Simulation summary

Crystal  Space group  experiment  Theory  Shear modulus [GPa]  Modulus of elasticity [GPa]  Poisson's ratio ν  D$_{calc}$ [g cm⁻³]  Bulk modulus −V(∂P/∂V) [GPa]  Universal elastic anisotropy (A$_U$)
BiGaSeO$_6$  P$\bar{3}$1c, #163  -  r²SCAN  74.8  194  0.30  6.96  155  0.81
δ-tungsten trioxide  -  density 7.16 g/cm³ (triclinic); WO3 (P21/c): bulk modulus 27 GPa  r²SCAN  43.2  96.6  0.12  7.19  32.7  1.9
ordered Ba$_{2.5}$Sr$_{2.5}$Bi$_3$  Amm2, #38  -  r²SCAN+rVV10  19.4  47.5  0.22  6.05  27.8  0.35
Ba$_2$YO$_3$Br  P4/nmm, #129  -  r²SCAN  33.5  84.4  0.26  5.46  56.4  0.48
BiZrO$_4$  P$\bar{1}$, #2  -  r²SCAN  42.7  114  0.34  7.60  93.9  6.7
Sc$_2$MgZr$_3$  Cmcm, #63  -  r²SCAN  32.9  84.9  0.29  4.54  67.6  1.7
SnRuSe  P2$_1$/c, #14  -  r²SCAN  39.8  107  0.34  8.13  108  1.2
Rb$_3$KAg$_2$Sb$_2$  Pm, #6  -  r²SCAN+rVV10  8.5  22.3  0.31  4.35  19.3  2.2
YAlTe$_2$  Pm, #6  -  r²SCAN+rVV10  38.0  93.0  0.22  5.82  55.7  0.50
Nb$_3$Fe$_8$Sn  P3m1, #156  -  r²SCAN  81.9  210  0.28  8.44  158  0.12
PrBr3  P63/m  density 5.26 g/cm³  r²SCAN+rVV10  17.8  45.7  0.28  5.22  33.6  1.3
Ag$_6$NbF$_{12}$  R$\bar{3}$, #148  -  r²SCAN  4.7  13.5  0.45  5.34  43.9  1.8
YZr$_5$Ru$_6$  Cmmm, #65  -  r²SCAN  82.7  215  0.30  9.02  178  0.49
FePd2  P-3m1  -  r²SCAN  62.3  167  0.34  10.5  175  1.0
YPd4AuAl2  I4/mmm  -  r²SCAN  57.2  152  0.33  9.89  145  0.14
SrLa$_5$In$_4$  P4/mmm, #123  -  r²SCAN  16.8  43.5  0.30  5.94  35.3  2.0
AgAl5Te8  C2  -  r²SCAN+rVV10  19.3  49.0  0.27  4.82  35.2  0.81
YInSe2  R-3m  -  r²SCAN+rVV10  25.3  63.3  0.25  5.36  42.9  0.69
CrFe$_2$Ir$_9$  P4/mmm, #123  -  r²SCAN  179  448  0.26  19  305  0.45
ScZr$_5$P$_6$  C2/m, #12  -  r²SCAN  81.5  204  0.25  5.13  135  1.1
C$_{13}$H$_{12}$N$_2$O  P$\bar{1}$, #2  -  r²SCAN+rVV10  6.0  15.6  0.31  1.43  13.1  2.2
tetragonal scheelite bismuth vanadate  -  BiVO4 (C2/c): bulk modulus 150 GPa; BiVO4 (pucherite, Pbcn): density 6.57 g/cm³  r²SCAN  45.7  123  0.35  7.06  135  0.81
V$_5$W$_2$Mo  I4/mmm, #139  -  r²SCAN  47.6  133  0.40  10.6  216  1.3
Sr2AgF6  P-1  -  r²SCAN  27.8  72.2  0.30  4.71  57.9  0.30